Simulation summary

When an O vacancy in the near-interface region of amorphous Al2O3 on (001)-oriented bixbyite In2O3 (1.1 Å into the amorphous Al2O3 from interface 2, total charge +1, reaction: H in the O vacancy → the vacancy + H on a nearby anion) is calculated with HSE06 (remark: one path at one site in one model; an end point may not be fully relaxed; more than one step, with one saddle converged; the path dips below its start; not checked against measurements), the Ea (forward) is 1.63 eV.
When the reaction EtCpH* → (EtCp)* + H* on Si-terminated IrSi(011) (axes b < a < c) (EtCpH: 1-ethylcyclopentadiene) is calculated with optB88-vdW//rev-vdW-DF2 (remark: the same calculation in rev-vdW-DF2 missed its lab check), the activation barrier relative to the adsorbed reactant is 0.85 eV and the TS energy vs. gas-phase reactant is -1.03 eV.
We ran ωB97M-V/SMD//B3LYP-D4 on the reaction Si(CH3)(OSiH3)3 + HF → SiF(CH3)(OSiH3)2 + SiH3(OH) in aqueous solution (un-ionized molecules at 1 M in pure water, without explicit solvation) (remark: checked against only a few measurements; the continuum hydrates HF too weakly) and found that its change in Gibbs energy on reaction at 25 °C is -31.0 kJ mol⁻¹ and its reaction electronic energy is -24.2 kJ mol⁻¹.
We ran HSE06 on interstitial hydrogen near the interface between amorphous Al2O3 and the underlying amorphous InGaZn4O7 (d = 1.5 Å from interface 2 into a-Al2O3, bonding: 1 O (q = +1), 2 In (q = -1), EF = VBM of a-InGaZn4O7, reference: molecular H2) (remark: one site in one model; not checked against measurements) and found that its formation energy (q = +1) is -2.71 eV.
When an Ir_Si center in low quartz (SiO2) (charge -3, spin 1, about C1 symmetry, nucleus: O with 1 Si at 1.56 Å and 1 Ir at 2.18 Å, 2.18 Å from the atom with the most spin) is calculated with r2SCAN on HSE06 geometries (remark: the ground state is unsure), the ¹⁷O CQ is -3.77 MHz and the N↑ − N↓ in the atom's Voronoi cell is 0.160 electrons.
We ran LDA on wz-AlN:Sc (33.3 at.% of cations) with Sc in unbroken [0001] columns (unstressed, Al32Sc16N48 simulation cell, collective (uniform) polarization switching through a layered hexagonal intermediate structure) (remark: not checked against measurements) and found that its energy barrier to polarisation reversal, ΔEb is 65.5 meV per formula unit and its ΔE between final and initial polarization states, E_final − E_initial, with dopants kept on their original sites is 0.0 meV per formula unit.
When the carbon–technetium neutral-atom pair in isolation (lowest electronic state identified) is calculated with scalar-relativistic r2SCAN, the HOMO energy at 0.15 Å is -3.06 eV, the HOMO energy at 0.2 Å is -3.12 eV, the HOMO energy at 0.25 Å is -4.34 eV, the HOMO energy at 0.3 Å is -4.27 eV, the HOMO energy at 0.35 Å is -3.91 eV and the HOMO energy at 0.4 Å is -3.65 eV.
When gaseous BeCl⁺ (singlet, cation of: beryllium monochloride) is calculated with ωB97X-D3(BJ), the R_Be–Cl is 1.726 Å.
When the reaction RuCl4* + AlCl3* → AlCl4* + RuCl3* on Al-terminated RuAl(100) is calculated with RPBE//rev-vdW-DF2 (remark: this method puts whole depositions too far uphill; a bond is so stretched that an adsorbate may be little more than its pieces), the ΔrE for separately adsorbed species is -0.30 eV.
We ran r2SCAN on Al [Fm-3m] (in tension along [100], other stresses relaxed) and found that its lateral strain normal to both the tensile axis and [010] at 15% elongation is -3.0 % and its lateral strain normal to both the tensile axis and [010] at 17.5% elongation is -3.3 %.
When an In atom (bonded to 6 O; 2.81 Å from the defect) at interstitial H (charge -1; as H on metal; nearest metals Ga at 1.6 Å, In at 2.5 Å, In at 2.8 Å, In at 3.1 Å and Ga at 3.2 Å) in InGaZnO4 in the amorphous phase is calculated with HSE06 on r2SCAN geometries (remark: such values missed their lab check, which had only other elements; a learned potential made the glass; usually not the lowest form at this charge), the ¹¹⁵In quadrupole coupling C_Q (eQV_zz/h) is 178 MHz.
We ran r2SCAN on the F-43m SiGe host with tin incorporated at 0.926% of the germanium lattice positions (2.2×10²⁰ cm⁻³) (neutral dopants arranged periodically in an ordered alloy, fixed undoped r2SCAN cell, without spin-orbit interaction) (remark: not checked against measurements) and found that its VBM shift upon doping, with host-core alignment is 0.007 eV, its spectral weight retained by the valence band edge is 100 %, its proportion of the VBM wavefunction residing on Sn is 0.9 %, its ΔE_CBM (doped minus undoped, host cores aligned) is 0.001 eV, its conduction-band-edge spectral weight after doping is 100 % and its Sn character of the CBM is 0.6 %.
We ran r2SCAN+rVV10 on a free-standing (110) film of 8 cation layers cut from cubic (Fm-3m) HfO2 (with 2 H2O taken up on each face per 36 Å² cell) (remark: not checked against measurements; the film left that phase as it relaxed, and what it became depends on the search) and found that its bond length averaged over cation layer 1 as counted from each of the two surfaces is 2.102 Å, its bond length averaged over cation layer 2 as counted from each of the two surfaces is 2.121 Å, its bond length averaged over cation layer 3 as counted from each of the two surfaces is 2.121 Å and its bond length averaged over cation layer 4 as counted from each of the two surfaces is 2.123 Å.
When the reaction Ni(THF)* + 2 Cl* → Ni vacancy + NiCl2(THF)(g) at a top Ni atom (originally bonded to 5 Cl) on NiCl2(10-14) surface (1.44 nm² slab cell) is calculated with HSE06-D3(BJ)//r2SCAN+rVV10 (remark: not checked against measurements), the desorption energy of the volatile etch product is 3.29 eV.
When CH3NCH2 adsorbed on Mo(321) is calculated with rev-vdW-DF2, the shortest interfacial C–Mo bond, adsorbate C to surface Mo is 2.32 Å, the shortest interfacial H–Mo bond, adsorbate H to surface Mo is 2.11 Å, the shortest interfacial N–Mo bond, adsorbate N to surface Mo is 2.12 Å, the longest intra-adsorbate C-H bond length is 1.15 Å and the longest intra-adsorbate C-N bond length is 1.47 Å.
When NH2* → NH* + H* on Co/Si-terminated CoSi(100) is calculated with r2SCAN+rVV10//rev-vdW-DF2 (remark: not checked against measurements; the energy of spin polarization is rev-vdW-DF2's; the slab's lower magnetic state isn't used), the ΔrE for separately adsorbed species is 0.67 eV.
We ran r2SCAN+rVV10 on the reaction Si-C + HF → Si-F + H-C of one molecule with one Si-C bond in amorphous SiOCN with 11 at.% H (Si40O40N18C10H14 model) (at a typical Si–C linkage of 1.84 Å, target Si bonded to 1 O and 3 C, leaving C to 2 H and 2 Si, with Si–C–X angles of 105°, 109° and 114°) (remark: barely checked against measurements; the glass is a bond-switching model; probably about 0.2 eV too low, to judge by coupled cluster on molecules) and found that its transition-state energy relative to the gas-phase molecule and pristine glass is 1.52 eV and its activation energy relative to the molecule's lowest-energy state next to the bond is 1.01 eV.
When the gas-phase reaction Hf(NMe2)3 → Hf(NMe2)2 + NMe2 is calculated with ωB97M(2)//PBE0-D3(BJ) (remark: not checked against measurements), the bond dissociation enthalpy at 298 K is 358.8 kJ mol⁻¹.
We ran HSE06 on interstitially incorporated H close to where the SiO2 film meets the 4H-SiC(1-100) substrate (z = 1.8 Å into a-SiO2 (z = 0 at interface 1), nearest bonded atoms 1 O at q = +1 and 1 O at q = -1) (remark: one site in one model; the H stays a proton, with its electrons on the stack's own atoms; this method missed its lab check) and found that its effective correlation energy U_eff at charge state 0 is 0.02 eV.
When a single substitutional I impurity in the surface plane of Pd(111) (off-site relaxation of I) is calculated with r2SCAN+rVV10 on rescaled rev-vdW-DF2 geometries (remark: the same calculation in rev-vdW-DF2 missed its lab check on pure metals), the ΔE for host + HI(g) → host with I replacing one Pd + ½ H2(g) + Pd(s) is -1.59 eV and the solute segregation energy (zero at the corresponding site 4.5 Å deep, negative where this site is more stable) is -2.00 eV.
We ran PBE0-D3(BJ)//ωB97X-D3(BJ) on the gas-phase dissociative electron attachment e⁻ + Nb(NtBu)H → NbH⁻ + NtBu (remark: not checked against measurements; a ground state's spin is unsure) and found that its thermochemical threshold Eth(0 K) is 4.70 eV.
When a Ge DB (three Ge back bonds) with the DB atom replaced by N near the Al2O3/Ge(001) interface (0.5 Å into the germanium from its lower (001) interface with Al2O3 (interface 2)) is calculated with TASK (remark: one site in one model; the same calculation in HSE06 missed its lab check), the 0/-1 trap level above the germanium valence band edge is 0.63 eV.
We ran detailed balance with unit sticking on RPBE//rev-vdW-DF2 on AlH3(N(CH3)3) surface species on Al/Rh-terminated RhAl(110) (remark: the same calculation in rev-vdW-DF2 missed its lab check on binding energies) and found that its common logarithm of the desorption rate coefficient k_des in s⁻¹ at 200 °C is -6.0, its common logarithm of the desorption rate coefficient k_des in s⁻¹ at 300 °C is -2.0 and its common logarithm of the desorption rate coefficient k_des in s⁻¹ at 400 °C is 0.8.
We ran r2SCAN on C_i–H_i in diamond (C) (charge -1, Cs symmetry, local vibrational mode: the 5th highest of 7 found about its light atoms, mostly of atoms other than the defect's H and C) and found that its ¹²C→¹³C isotope shift of the harmonic frequency for one C atom 1.31 Å from the defect's C is -33.3 cm⁻¹.